Computed values

We ran transition-state theory on r²SCAN+rVV10 on the reaction TiI4 → TiI3* + I* on clean ruthenium (0001) surface (1.01 nm² cell, gas at 10 Pa) (remark: this method missed its lab check on sticking probabilities; a lower path may exist; other bonds change too) and found that its log10(k_rev/s⁻¹) at 250 °C is 9.4.
We ran transition-state theory on rev-vdW-DF2//r²SCAN+rVV10 on the reaction RuCp2 → C10H9Ru* + H* (by C-H scission, with the H going to the surface's N; RuCp2 = bis(cyclopentadienyl)ruthenium) at a full inhibitor layer of ethanol (bound by EtOH → C2H5O* + ½ H2; 6.7 per nm²), less one molecule per cell, on clean TiN (100) facet (1.78 nm² cell, gas at 10 Pa) (remark: not checked against measurements; a lower path may exist; with estimated vibrations) and found that its log10(k_rev/s⁻¹) at 250 °C is 12.0.
We ran transition-state theory on optB88-vdW//r²SCAN+rVV10 on the reaction RuCp2 → C10H9Ru* + H* (by C-H scission; RuCp2 = bis(cyclopentadienyl)ruthenium) on bare W(110) (1.13 nm² cell, gas at 10 Pa) (remark: r2SCAN+rVV10 missed its lab check on sticking probabilities; crowded by its periodic images; with estimated vibrations) and found that its log10(k_rev/s⁻¹) at 250 °C is 3.7 and its log10 of the fraction of impinging molecules that react at 250 °C is 0.0.
When the reaction O-H* + Hf(NMe2)4 → O-Hf(NMe2)3* + HNMe2 (Hf(NMe2)4 = tetrakis(dimethylamido)hafnium) at a full inhibitor layer of butanethiol (bound by BuSH + OH* → C4H9S* + H2O; 3.3 per nm²), less one molecule per cell, on a-HfO2 slab with 6.7 surface OH per nm² (1.19 nm² cell, gas at 10 Pa) is calculated with transition-state theory on optB88-vdW//r²SCAN+rVV10 (remark: not checked against measurements; an unconfirmed saddle; one patch of a glass that a learned potential made; with estimated vibrations), the log10(k_rev/s⁻¹) at 250 °C is 8.3 and the log10 of the fraction of impinging molecules that react at 250 °C is 0.0.